First-principles data

| Compound | Case | Method | Remark | Reaction energy (electronic) [eV] | ΔrG at 200 °C, pi = 1 bar for every gas [eV] | ΔrG at 300 °C, pi = 1 bar for every gas [eV] | ΔrG at 400 °C, pi = 1 bar for every gas [eV] |
|---|---|---|---|---|---|---|---|
| reaction MoCl₅(g) + 5/3 NH₃(g) → Mo(s) + 5/6 N₂(g) + 5 HCl(g) | - | r²SCAN+rVV10//rev-vdW-DF2 | this method missed its lab check, putting depositions too far uphill | 2.43 | 0.01 | -0.40 | -0.80 |
| reaction Rh(EtCp)(cod)(g) + 0.9911 chd(g) → Rh(s) + 2.743 cyclo[C(CHCH3)CHCHCHCH](g) + 1.746 CH4(g) | chd: 1,3-cyclohexadiene, cod: 1,5-cyclooctadiene | RPBE//rev-vdW-DF2 | this method missed its lab check, putting depositions too far uphill | 0.23 | -2.34 | -2.82 | -3.30 |